Computed values

Within HISS, a La-on-Hf substitution (LaHf) in baddeleyite-type hafnium dioxide (net spin 1 μB at charge 0 and 0 μB at charge -1) (remark: such values missed their lab check) is found to have a full width at half maximum of the emission band at 0 K for electron capture at charge 0 of 0.64 eV.
the solution-phase equilibrium H2NSO3⁻ + [Ni(H2O)6]²⁺ ⇌ [Ni(H2NSO3)(H2O)5]⁺ + H2O (solvent: water) (ligand, in any protonation state: sulfamate) was studied in r²SCAN-D4/SMD//B3LYP-D4 with 12 explicit outer waters (remark: the same calculation in ωB97M-V/SMD missed its lab check; the method's mean absolute error on like measurements is 1.9 log units), where its lg K for complex formation at 25 °C equals 3.2.
Within ωB97M-V//PBE0-D3(BJ), gaseous RuCl4 (remark: a ground state's spin is unsure) is found to have an energy of the quintet relative to the singlet of 29.4 kJ/mol and a S–T gap (positive when the singlet is lower) of 32.6 kJ mol⁻¹.
O at the asymmetric Σ75 52.2° GB with planes (3 -4 0)/(2 -11 10) in face-centred cubic Cu (lowest arrangement found, 8.34 solute atoms per nm²) was studied in LAK + Landauer transport (remark: the same calculation in r2SCAN missed its lab check on pure metals' clean boundaries; a lower structure may exist), where its additional specific resistance due to the solute equals 1.647 fΩ m², its areal resistance equals 1.85 fΩ m², its ⟨R⟩, average electron reflection probability equals 68.3 % and its Landauer conductance divided by cross-sectional area equals 0.3695 ×10¹⁵ S/m².
Within r²SCAN+rVV10, the reaction aniline → NHPh* + H* (by N-H scission, opening one of the surface's Si-O bonds) on SiOCH, modeled as methylated amorphous SiO2 with 2.8 Si-CH3 and 1.4 OH per nm² (1.45 nm² cell) (remark: one patch of a glass that a learned potential made; the slab may have a lower form) is found to have a H–O separation at the saddle point for the bond that forms of 1.08 Å, a N–Si separation at the saddle point for the bond that forms of 1.84 Å, a dTS(N–H) of the bond cleaved in the reaction of 1.48 Å, a dTS(O–Si) of the bond cleaved in the reaction of 1.95 Å, a lower bound on ν_imag of the transition state of 434 1/cm and a zero-point correction to the TS energy referenced to the separated reactants of -0.05 eV.
Within r²SCAN+rVV10, atomic F adsorbed on bare anatase TiO2(001) (coverage 0.78 per nm²) (remark: the real surface's reconstruction is left out; a bond of the surface opens) is found to have a min. d(F–Ti), adsorbate F to surface Ti of 1.78 Å.
Within PBE0-D3(BJ)//ωB97X-D3(BJ), the gas-phase dissociative electron attachment e⁻ + GaH2(NHtBu) → GaH2 + NHtBu⁻ (remark: not checked against measurements) is found to have a thermochemical threshold at 0 K of 2.98 eV.
Within ωB97M-V//PBE0-D3(BJ), the gas-phase reaction cyclo[C(CH(CH3)2)CH2CH2C(CH3)CHCH] → cyclo[C(C(CH2)(CH3))CH2CH2C(CH3)CHCH] + H2 (remark: not checked against measurements) is found to have a ΔH_rxn at 298 K of 112.8 kJ mol⁻¹.